Within HSE, Ti₂GaN in R3m is found to have a theoretical band gap of 0.00 eV. Within HSE, HgZnSTe in I2₁2₁2₁ (+1.5% uniaxial strain along [001], other dimensions held) is found to have a theoretical band gap of 1.12 eV.